Crystal, Case, Theory, Remark, Initial-state Ga 1s core-level shift (CLS) from the mean Ga binding energy in the defect-free film [eV], "Ga 1s binding energy shift in the initial-state approximation, relative to the same atom without the defect [eV]"
underdense amorphous InGaZnO4 of density 4.75 g/cm³, "Ga atom (neighbours O at 1.80, 1.80, 1.86 and 1.97 Å; nearest metal Zn at 2.96 Å; 2.42 Å from the defect) at interstitial H (charge +1; as a hydroxyl; nearest metals Ga at 2.4 Å, In at 2.6 Å, Zn at 2.8 Å, Ga at 3.2 Å and Zn at 3.3 Å)", r2SCAN meta-GGA, "not checked against measurements; a learned potential made the glass; without the cell's charged background, about 0.2 eV higher per unit of positive charge; with the core hole its sign may differ", 0.25, 0.81
amorphous Ga2O3, "Ga atom (bonded to 5 O; to 4 O without the defect; 1.83 Å from the defect) at an O vacancy (charge +2; the missing O was bonded to 3 Ga; nearest metals Ga at 1.8 Å, Ga at 2.2 Å, Ga at 2.4 Å, Ga at 2.4 Å and Ga at 3.2 Å)", r2SCAN meta-GGA, "not checked against measurements; a learned potential made the glass; includes a lasting rearrangement of the glass; without the cell's charged background, about 0.2 eV higher per unit of positive charge; with the core hole its sign may differ", 0.11, 0.20